DFT results

| Compound | Space group | Functional | Result |
|---|---|---|---|
| Pt2Y2Zn | Immm | r2SCAN | permittivity at 633 nm (ε1) -4.8; permittivity at 633 nm (ε2) 15 |
| ordered Sr0.5Ca0.5RuGe | P4mm | r2SCAN | unscreened plasma energy of free electrons 1.77 eV; least unscreened plasma energy over polarisations 0.88 eV; lowest plasmon 13.98 eV; sunlight absorbed by an opaque piece 52 %; daylight through a 10 nm film 34 %; width of hyperbolic range 0.00 eV |
| In3Te3Y10 | P-62m | r2SCAN | states at the Fermi level 0.45 per eV per atom |
| Ag4Au5Zn | P4/mmm | r2SCAN | absorption of a small sphere in water (400 to 700 nm) 33 μm²/μm³; absorption of a small sphere in water (700 to 1350 nm) 1.0 μm²/μm³ |